Computed values

At the r2SCAN level, a Ga atom (bonded to 4 O; 3.88 Å from the defect) at an O vacancy holding one H (charge +1; as H on metal; the missing O was bonded to 2 In and 1 Ga; nearest metals Ga at 2.0 Å, In at 2.1 Å, In at 2.7 Å, Ga at 3.0 Å and Zn at 3.3 Å) in a-InGaZnO4 (low density, 5.53 g/cc) (remark: not checked against measurements; a learned potential made the glass; without the cell's charged background, about 0.2 eV higher per unit of positive charge; with the core hole its sign may differ) shows an initial-state Ga 1s core-level shift (CLS) from the mean Ga binding energy in the defect-free film of -0.34 eV and a Ga 1s binding energy shift in the initial-state approximation, relative to the same atom without the defect of 0.01 eV.